DFT results

| Compound | System | Functional | Remark | Mean length of the stretching bonds [Å] |
|---|---|---|---|---|
| (101)-oriented alpha-cristobalite SiO2 with 4.9 Q3 Si-OH surface sites per nm² | band of the O-H stretch of hydrogen-bonded OH bonded to Si (one mode per cell) at the reacting site after the step Hf-O-H* + SiH3(NiPr2) → Hf-O-SiH3* + HNiPr2 (earlier: HfCl4 binds at O-H and loses Cl as HCl, then H2O replaces the grafted group's Cl with OH, releasing HCl (three times)), 1.6 nm² cell | rev-vdW-DF2 | the product may have lower forms | 0.992 |